1. Ba1 Bi2 K1 O6 [#225]: r2SCAN, for the best-conducting or the mean polarisation interband onset energy (interband ε₂ = 1, best-conducting or average polarisation) 2.05 eV, lowest plasmon energy (best-conducting or mean polarization) 1.68 eV